First-principles data

Compound, System, Method, Remark, Result
cubic In2O3, "Zn–vacancy complex (Zn_In–V_In), first In site 6-coordinate by O, mean 2.18 Å, second In site 6-coordinate by O, mean 2.19 Å, spin-only moments 2 μB (charge 0) and 1 μB (charge -1)", DFT-HSE06, "the carrier changes its orbital on the way; from an extrapolated curve; such barriers missed their lab check, and real ones can be far lower", "Marcus-theory energy barrier to electron capture, initial charge 0 0.07 eV"
m-ZrO2, "Cd dopant on a Zr site (Cd_Zr), spin magnetic moments of 1 and 0 μB in charge states +1 and 0, respectively", HISS, "the same atoms are lower as another defect; the carrier changes its orbital on the way; the host also self-traps holes; such barriers missed their lab check, and real ones can be far lower", "nonradiative hole capture barrier in the Marcus approximation, charge state 0 before capture 0.01 eV"